First-principles data

| compound | space group | system | theory | remark | result |
|---|---|---|---|---|---|
| Ni₂Al₃ | #164 | In dissolved, Δμi ≤ 0 and vacancy E_f ≥ 0 as the only bounds on the rich limits, no limits from other compounds | PBEsol on r2SCAN geometries | the same calculation in r2SCAN missed its lab check; this route is in doubt | equilibrium activation energy Q for diffusion via Ni vacancies in the Ni-rich limit, measured from its lowest-energy site 6.69 eV; activation energy for Al-vacancy-mediated diffusion at equilibrium under Ni-rich conditions, referenced to the most stable site 2.66 eV; activation energy for Ni-vacancy-mediated diffusion at equilibrium under Al-rich conditions, referenced to the most stable site 2.55 eV; equilibrium activation energy Q for diffusion via Al vacancies in the Al-rich limit, measured from its lowest-energy site 3.69 eV |
| Ni3Si | Pm-3m | dissolved Mg, rich limits set by the pure elements or spontaneous vacancies, ignoring other compounds | RPBE on r2SCAN geometries | the same calculation in r2SCAN missed its lab check; this route is in doubt | equilibrium activation energy Q for diffusion via Ni vacancies in the Ni-rich limit, measured from its lowest-energy site 3.20 eV; activation energy for Ni-vacancy-mediated diffusion at equilibrium under Si-rich conditions, referenced to the most stable site 1.64 eV |
| NiSi | #62 | Ir dissolved, Δμi ≤ 0 and vacancy E_f ≥ 0 as the only bounds on the rich limits, no limits from other compounds | r²SCAN | this method missed its lab check | equilibrium activation energy Q for diffusion via Ni vacancies in the Ni-rich limit, measured from its lowest-energy site 4.99 eV; activation energy for Ni-vacancy-mediated diffusion at equilibrium under Si-rich conditions, referenced to the most stable site 4.04 eV |